* tetragonal MgAg$_2$Cu (space group I4/mmm), +2.4% isotropic strain within the (110) plane: DFT-r2SCAN (remark: doubtful) strain-induced change in total energy 8.150 meV/atom
* hexagonal CaCu$_2$Ga$_3$ (space group P6/mmm): DFT-PBEsol resistivity–mean free path product in the basal plane 12.61 10⁻¹⁶ Ω m², ρ$_{0λ}$ along c 13.31 10⁻¹⁶ Ω m², ν$_H$ 0.238, longitudinal sound velocity v$_l$ (polycrystalline) 4.998 km/s, polycrystalline shear wave velocity 2.932 km/s, θ$_D$ from elastic constants 381.6 K